Computed values

Within DFT (r2SCAN), an O atom (bonded to 2 In and 1 Ga; 3.44 Å from the defect) at interstitial H (charge -1; as a hydroxyl; nearest metals Ga at 2.3 Å, Ga at 2.5 Å, Ga at 2.6 Å, Zn at 2.6 Å and In at 2.6 Å) in amorphous multicomponent oxide with In, Ga and Zn cations in a mole ratio of 2:1:2 (remark: not checked against measurements; a learned potential made the glass; metals trap two of the electrons, and in HSE06 such forms are almost never as stable as charge +1; includes a lasting rearrangement of the glass; without the cell's charged background, about 0.2 eV higher per unit of positive charge; with the core hole its sign may differ) is found to have an initial-state contribution to the O 1s binding energy shift from the average over O atoms in the defect-free film of -0.63 eV and a change in the atom's initial-state O 1s binding energy on introducing the defect of -0.37 eV.
An O atom (bonded to 1 In and 2 Ga; to 1 In and 3 Ga without the defect; 3.74 Å from the defect) at interstitial H (charge -1; as a hydroxyl; nearest metals In at 2.5 Å, In at 2.5 Å, In at 2.6 Å, In at 2.8 Å and Ga at 3.0 Å) in a-InGaO (In:Ga = 1:1) was studied in DFT (r2SCAN) (remark: not checked against measurements; a learned potential made the glass; metals trap two of the electrons, and in HSE06 such forms are almost never as stable as charge +1; includes a lasting rearrangement of the glass; without the cell's charged background, about 0.2 eV higher per unit of positive charge; with the core hole its sign may differ), where its initial-state contribution to the O 1s binding energy shift from the average over O atoms in the defect-free film equals -0.32 eV and its change in the atom's initial-state O 1s binding energy on introducing the defect equals 0.12 eV.
Within DFT (r2SCAN), an O atom (bonded to 2 Ga and 1 Zn; to 2 Ga without the defect; 3.68 Å from the defect) at interstitial H (charge +1; as a hydroxyl; nearest metals Ga at 2.5 Å, In at 2.7 Å, Zn at 2.7 Å, Zn at 2.7 Å and Zn at 2.9 Å) in amorphous multicomponent oxide with In, Ga and Zn cations in a mole ratio of 1:1:2 (remark: not checked against measurements; a learned potential made the glass; without the cell's charged background, about 0.2 eV higher per unit of positive charge; with the core hole its sign may differ) is found to have an initial-state contribution to the O 1s binding energy shift from the average over O atoms in the defect-free film of -0.29 eV and a change in the atom's initial-state O 1s binding energy on introducing the defect of 0.15 eV.
Within DFT (r2SCAN), an O atom (neighbours Ga at 1.82 Å (which has 4 O), In at 2.25 Å (6 O), In at 2.31 Å (6 O), In at 2.39 Å (6 O); 2.19 Å from the defect) at an O vacancy (charge +2; the missing O was bonded to 2 In and 1 Ga; nearest metals In at 2.0 Å, In at 2.3 Å, Ga at 2.5 Å, In at 3.1 Å and In at 3.4 Å) in amorphous multicomponent oxide with In, Ga and Zn cations in a mole ratio of 2:1:1 (remark: not checked against measurements; a learned potential made the glass; includes a lasting rearrangement of the glass; without the cell's charged background, about 0.2 eV higher per unit of positive charge; with the core hole its sign may differ) is found to have an initial-state contribution to the O 1s binding energy shift from the average over O atoms in the defect-free film of 0.74 eV and a change in the atom's initial-state O 1s binding energy on introducing the defect of 0.59 eV.
Within DFT (r2SCAN), an O atom (bonded to 2 Ga and 1 Zn; 2.53 Å from the defect) at interstitial H (charge +1; as a hydroxyl; nearest metals Zn at 2.4 Å, Ga at 2.5 Å, Ga at 2.5 Å, In at 2.7 Å and In at 2.8 Å) in amorphous In-Ga-Zn oxide (In:Ga:Zn = 1:4:1) (remark: not checked against measurements; a learned potential made the glass; without the cell's charged background, about 0.2 eV higher per unit of positive charge; with the core hole its sign may differ) is found to have an initial-state contribution to the O 1s binding energy shift from the average over O atoms in the defect-free film of -0.24 eV and a change in the atom's initial-state O 1s binding energy on introducing the defect of 0.18 eV.
An O atom (bonded to 3 In and 1 Zn; 2.99 Å from the defect) at an O vacancy (charge 0; the missing O was bonded to 3 In and 1 Zn; nearest metals In at 2.0 Å, In at 2.1 Å, In at 2.5 Å, Zn at 2.8 Å and In at 3.0 Å) in a-InZnO (In:Zn = 2:1) was studied in DFT (r2SCAN) (remark: not checked against measurements; a learned potential made the glass; it may ionize in a larger cell; with the core hole its sign may differ), where its initial-state contribution to the O 1s binding energy shift from the average over O atoms in the defect-free film equals 0.71 eV and its change in the atom's initial-state O 1s binding energy on introducing the defect equals 0.05 eV.
Within DFT (r2SCAN), an O atom (bonded to 3 Ga; 2.70 Å from the defect) at interstitial H (charge -1; as H on metal; nearest metals Ga at 1.5 Å, Ga at 2.6 Å, Ga at 2.6 Å, Ga at 2.7 Å and Ga at 3.4 Å) in amorphous Ga2O3 (remark: not checked against measurements; a learned potential made the glass; usually not the lowest form at this charge; without the cell's charged background, about 0.2 eV higher per unit of positive charge; with the core hole its sign may differ) is found to have an initial-state contribution to the O 1s binding energy shift from the average over O atoms in the defect-free film of -0.79 eV and a change in the atom's initial-state O 1s binding energy on introducing the defect of -0.01 eV.
Within DFT (r2SCAN), an O atom (bonded to 3 In and 1 Zn; 3.70 Å from the defect) at interstitial H (charge +1; as a hydroxyl; nearest metals Zn at 2.4 Å, Zn at 2.5 Å, Zn at 2.6 Å, Zn at 2.7 Å and In at 2.7 Å) in a-InZnO (In:Zn = 1:2) (remark: not checked against measurements; a learned potential made the glass; without the cell's charged background, about 0.2 eV higher per unit of positive charge; with the core hole its sign may differ) is found to have an initial-state contribution to the O 1s binding energy shift from the average over O atoms in the defect-free film of 0.02 eV and a change in the atom's initial-state O 1s binding energy on introducing the defect of 0.08 eV.
Within DFT (r2SCAN), an O atom (bonded to 1 Ga and 3 Zn; 2.75 Å from the defect) at an O vacancy with one H 2.2 Å away (charge -1; as H on metal; the missing O was bonded to 1 Ga and 3 Zn; the metals nearest to the vacant site are Ga at 1.5 Å, Zn at 1.7 Å, Zn at 1.8 Å, Zn at 2.0 Å and Ga at 3.3 Å) in a-GaZnO (Ga:Zn = 1:1) (remark: not checked against measurements; a learned potential made the glass; metals trap two of the electrons; without the cell's charged background, about 0.2 eV higher per unit of positive charge; with the core hole its sign may differ) is found to have an initial-state contribution to the O 1s binding energy shift from the average over O atoms in the defect-free film of 0.42 eV and a change in the atom's initial-state O 1s binding energy on introducing the defect of -0.04 eV.
An O atom (bonded to 1 In, 1 Ga and 1 Zn; 3.27 Å from the defect) at interstitial H (charge -1; as a hydroxyl; nearest metals In at 2.7 Å, In at 2.7 Å, In at 2.7 Å, In at 2.8 Å and Ga at 3.1 Å) in amorphous multicomponent oxide with In, Ga and Zn cations in a mole ratio of 3:1:1 was studied in DFT (r2SCAN) (remark: not checked against measurements; a learned potential made the glass; metals trap two of the electrons, and in HSE06 such forms are almost never as stable as charge +1; includes a lasting rearrangement of the glass; without the cell's charged background, about 0.2 eV higher per unit of positive charge; with the core hole its sign may differ), where its initial-state contribution to the O 1s binding energy shift from the average over O atoms in the defect-free film equals -0.35 eV and its change in the atom's initial-state O 1s binding energy on introducing the defect equals -0.16 eV.
An O atom (bonded to 1 In and 3 Zn; 2.79 Å from the defect) at an O vacancy holding one H (charge -1; as H on metal; the missing O was bonded to 2 In and 1 Zn; nearest metals Zn at 1.9 Å, In at 2.1 Å, In at 2.2 Å, Zn at 2.6 Å and Zn at 2.9 Å) in a-InZnO (In:Zn = 1:3) was studied in DFT (r2SCAN) (remark: not checked against measurements; a learned potential made the glass; it may ionize in a larger cell; metals trap two of the electrons, and in HSE06 such forms are almost never as stable as charge +1; without the cell's charged background, about 0.2 eV higher per unit of positive charge; with the core hole its sign may differ), where its initial-state contribution to the O 1s binding energy shift from the average over O atoms in the defect-free film equals -0.06 eV and its change in the atom's initial-state O 1s binding energy on introducing the defect equals -0.08 eV.
Within DFT (r2SCAN), an O atom (bonded to 1 In and 3 Zn; 3.21 Å from the defect) at interstitial H (charge -1; as a hydroxyl; nearest metals Zn at 2.5 Å, Zn at 2.5 Å, Zn at 2.5 Å, Zn at 2.6 Å and Zn at 3.1 Å) in a-InZnO (In:Zn = 1:5) (remark: not checked against measurements; a learned potential made the glass; it may ionize in a larger cell; metals trap two of the electrons, and in HSE06 such forms are almost never as stable as charge +1; without the cell's charged background, about 0.2 eV higher per unit of positive charge; with the core hole its sign may differ) is found to have an initial-state contribution to the O 1s binding energy shift from the average over O atoms in the defect-free film of 0.55 eV and a change in the atom's initial-state O 1s binding energy on introducing the defect of 0.10 eV.